First-principles data

Task: estimate the GGA-PBEsol result for tetragonal ErTeF [P4/nmm].
Answer: mean atomic volume 19.9 Å³ per atom